| formula | symmetry | case | method | remark | top optical phonon [cm-1] |
|---|---|---|---|---|---|
| LaY | P-6m2 | - | PET-MAD-S 1.6 (machine-learned potential) | without LO-TO splitting | 100 |
| Co3Cu3O8 | R-3m, #166 | - | SevenNet-0 (machine-learned potential) | without LO-TO splitting | 443 |
| arsenic selenide (As2Se3) | - | two-dimensional crystal, +0.8% uniaxial strain along a shortest lattice vector | PET-MAD-S 1.6 (machine-learned potential) | doubtful: it relaxed to a cell whose proportions differ from the given one's by over 8%; without LO-TO splitting | 285 |
| GeSiO4 | Cmmm, #65 | - | PBE | without LO-TO splitting | 846 |
| Tl3B2Ta2NbO12 | Amm2, #38 | - | SevenNet-l3i5 (machine-learned potential) | without LO-TO splitting | 1217 |
| Mg3SSe2 | Imm2, #44 | - | PET-MAD-S 1.6 (machine-learned potential) | without LO-TO splitting | 335 |
| AlGa2AsSb2 | P3m1, #156 | +1.5% biaxial strain in the (0001) plane, other dimensions held | PBEsol | without LO-TO splitting | 343 |
| Ta2NbN3 | P-6 | - | PET-OMat-S (machine-learned potential) | without LO-TO splitting | 653 |
| SnSi3 | Fmm2, #42 | -1.5% biaxial strain in the (010) plane | PBEsol | without LO-TO splitting | 488 |
| Hf2PbCaO6 | P4/mmm, #123 | - | MACE-MPA-0 (machine-learned potential) | without LO-TO splitting | 803 |
| tungsten(VI) oxide (WO3) | P-421m, #113 | +1.5% uniaxial strain along [110], other dimensions held | PBEsol | without LO-TO splitting | 1019 |
| SnAlZn5Ag | R3m, #160 | - | PET-OMat-S (machine-learned potential) | without LO-TO splitting | 209 |